First-principles data

At the r2SCAN on r2SCAN+rVV10 geometries level, a surface N atom (bonded to 3 Si; 3.6 Å below the adsorbate-free surface's top heavy atom) beside reacted MeSO3H (split into CH3O3S (on Si) and H (on N)) on amorphous Si3N4 with 4.3 NH2 and 4.3 NH per nm² (coverage 0.86 per nm²) (remark: one small patch, and a learned potential made the glass; the surface is metastable, as it has a lower form; other products may be lower) shows a Bader charge of N (ground state) of -2.28 e and a Bader charge of N (with the core hole, counting its charge) of -1.71 e.

At the ωB97M-V//ωB97X-D3(BJ) level, the DEA reaction of an isolated Pt(OH) molecule yielding Pt⁻ and neutral OH (remark: not checked against measurements) shows a thermochemical threshold energy at 0 K of 1.19 eV.

At the DD-r2SCAN level, a Sb substitutional on Ga (Sb<sub>Ga</sub>) in monoclinic IGZO (InGaZnO<sub>4</sub>) in P2/m (ordered cation arrangement, net magnetization 1 μB (q = +1), 0 μB (q = 0)) (remark: one charge is never the lowest (negative U); such values missed their lab check) shows a vertical photoionization energy (electron release from charge 0) of 2.16 eV and a vertical emission energy if radiative (hole capture at charge 0) of 1.93 eV.

At the r2SCAN molecular dynamics level, one impact of a neutral 5 eV H atom on amorphous SiO<sub>2</sub> with a free OH surface concentration of 1.4 × 10¹⁴ cm⁻² (incident along the normal, aimed at a point 0.1 Å from the highest Si atom, on a line that passes 1.28 Å from O at the top and 1.96 Å from H 0.1 Å above the top, slab at 0 K, depths below the host's highest atom, negative above it) (remark: one trajectory, not a mean; a learned potential made the glass) shows a distance from the projectile to its nearest atom (at 13 fs) of 1.85 Å, a distance from the projectile to its nearest atom (at 15.2 fs) of 2.40 Å and a distance from the projectile to its nearest atom (at 17.3 fs) of 2.91 Å.